{"compound": "ordered Ba0.5Sr0.5O", "space_group": "P4/mmm", "system": "Cs_{Ba}, sublattice concentration 1/8", "method": "vdW-DF-cx", "remark": "doubtful", "net spin magnetisation per cell [Bohr magnetons]": 1}
{"compound": "CsRbAl2As2O7", "space_group": "Imm2", "method": "LAK", "remark": "doubtful: it includes the strain energy of another functional's geometry", "E_mix (ref. Cs2Al2As2O7 and Rb2Al2As2O7, both Imm2) [meV per atom]": 0.211}